First-principles data

| formula | symmetry | system | method | result |
|---|---|---|---|---|
| TiMoAlN | P-3m1 | neutral Ti-on-Mo antisite defect, 32-atom cell | r²SCAN | average outward displacement of the defect's nearest neighbors 0.000 angstrom; maximum atomic displacement in the host lattice 0.044 angstrom |
| TaCu<sub>2</sub>Zn<sub>3</sub>(110) | P4/mmm | 8.0 Å film | r2SCAN+SOC | theoretical energy band gap 0.00 eV |